Ti₂CoGa intermetallic (P4/mmm, No. 123) / r²SCAN / E_form -0.36 eV/atom